Within r2SCAN, Zr8Sn4CN3 (P-3m1) is found to have a ΔHf of -1.13 eV per atom. Within r²SCAN+U, Rb₂Np₃HfO₁₂ (R3̄m, #166) is found to have a largest spin magnetic moment in an atom-centered sphere of 1.03 Bohr magnetons.